Computed values

hexagonal WSeTe (P63mc, no. 186), 2D sheet, 3 layers / HSEsol (remark: doubtful) / ionization potential: 3.79 eV
tetragonal CaWO4 (I41/a, no. 88), (001)-oriented surface, 5.8 Å film / DFT-PBEsol / ionization potential: 7.37 eV
orthorhombic TiGeO4 (Cmmm, no. 65), (100)-oriented surface, 12.8 Å film / r2SCAN+rVV10 / ionization potential: 7.94 eV
fluorite-type SrCl2, (111)-oriented surface, 16.0 Å film / DFT-PBE / ionization potential: 7.32 eV